Task: estimate the G0W0 from HSE06 result for NiSnO$_3$ (R-3) (start: HSE06).
Answer: QP energy gap E$_g$ from HSE06-based G0W0 4.08 eV, minimum spin-conserving direct band gap (HSE06+G0W0) 4.15 eV, exchange splitting of the conduction band minimum from G0W0 on top of HSE06 0.00 eV and VBM exchange splitting ΔE$_{ex}$ (G₀W₀/HSE06) 0.00 eV

Q: What does G0W0 from HSE06 give for Ge$_2$TcO$_6$ (P-31m) (start: HSE06)?
A: The QP energy gap E$_g$ from HSE06-based G0W0 is 3.25 eV, the minimum spin-conserving direct band gap (HSE06+G0W0) is 3.25 eV, the exchange splitting of the conduction band minimum from G0W0 on top of HSE06 is 0.00 eV and the VBM exchange splitting ΔE$_{ex}$ (G₀W₀/HSE06) is 0.00 eV.

Q: What does G0W0 from HSE06 give for MnF$_3$ (I4$_1$/a) (start: HSE06)?
A: The QP energy gap E$_g$ from HSE06-based G0W0 is 4.52 eV, the minimum spin-conserving direct band gap (HSE06+G0W0) is 4.75 eV, the exchange splitting of the conduction band minimum from G0W0 on top of HSE06 is 2.56 eV and the VBM exchange splitting ΔE$_{ex}$ (G₀W₀/HSE06) is 3.06 eV.

Q: What does G0W0 from HSE06 give for MoFeO3 (R-3) (start: HSE06)?
A: The QP energy gap E$_g$ from HSE06-based G0W0 is 1.30 eV, the minimum spin-conserving direct band gap (HSE06+G0W0) is 1.35 eV, the exchange splitting of the conduction band minimum from G0W0 on top of HSE06 is 0.83 eV and the VBM exchange splitting ΔE$_{ex}$ (G₀W₀/HSE06) is 2.56 eV.

Q: What does G0W0 from HSE06 give for Ca3NbO6 (P21) (start: HSE06)?
A: The QP energy gap E$_g$ from HSE06-based G0W0 is 3.06 eV, the minimum spin-conserving direct band gap (HSE06+G0W0) is 3.12 eV, the exchange splitting of the conduction band minimum from G0W0 on top of HSE06 is 3.43 eV and the VBM exchange splitting ΔE$_{ex}$ (G₀W₀/HSE06) is 0.10 eV.

Q: What does G0W0 from HSE06 give for CuCd$_4$O$_5$ (I4/m) (start: HSE06)?
A: The QP energy gap E$_g$ from HSE06-based G0W0 is 1.28 eV, the minimum spin-conserving direct band gap (HSE06+G0W0) is 1.33 eV, the exchange splitting of the conduction band minimum from G0W0 on top of HSE06 is 0.00 eV and the VBM exchange splitting ΔE$_{ex}$ (G₀W₀/HSE06) is 0.00 eV.

Task: estimate the G0W0 from HSE06 result for Fe$_2$ScVO$_6$ (R3) (start: HSE06).
Answer: QP energy gap E$_g$ from HSE06-based G0W0 2.22 eV, minimum spin-conserving direct band gap (HSE06+G0W0) 2.25 eV, exchange splitting of the conduction band minimum from G0W0 on top of HSE06 1.89 eV and VBM exchange splitting ΔE$_{ex}$ (G₀W₀/HSE06) 1.71 eV

Q: What does G0W0 from HSE06 give for Zn$_7$FeScO$_{10}$ (R3m) (start: HSE06)?
A: The QP energy gap E$_g$ from HSE06-based G0W0 is 3.79 eV, the minimum spin-conserving direct band gap (HSE06+G0W0) is 3.84 eV, the exchange splitting of the conduction band minimum from G0W0 on top of HSE06 is 0.00 eV and the VBM exchange splitting ΔE$_{ex}$ (G₀W₀/HSE06) is 0.00 eV.

Q: What does G0W0 from HSE06 give for Li4NbO5 (P-1) (start: HSE06)?
A: The QP energy gap E$_g$ from HSE06-based G0W0 is 3.08 eV, the minimum spin-conserving direct band gap (HSE06+G0W0) is 3.19 eV, the exchange splitting of the conduction band minimum from G0W0 on top of HSE06 is 3.67 eV and the VBM exchange splitting ΔE$_{ex}$ (G₀W₀/HSE06) is 0.21 eV.

Task: estimate the G0W0 from HSE06 result for CuMgMnGaO$_4$ (I-4) (start: HSE06).
Answer: QP energy gap E$_g$ from HSE06-based G0W0 1.79 eV, minimum spin-conserving direct band gap (HSE06+G0W0) 1.86 eV, exchange splitting of the conduction band minimum from G0W0 on top of HSE06 0.00 eV and VBM exchange splitting ΔE$_{ex}$ (G₀W₀/HSE06) 0.00 eV

Q: What does G0W0 from HSE06 give for HgNi$_2$O$_3$ (R-3m) (start: HSE06)?
A: The QP energy gap E$_g$ from HSE06-based G0W0 is 1.91 eV, the minimum spin-conserving direct band gap (HSE06+G0W0) is 2.15 eV, the exchange splitting of the conduction band minimum from G0W0 on top of HSE06 is 0.00 eV and the VBM exchange splitting ΔE$_{ex}$ (G₀W₀/HSE06) is 0.00 eV.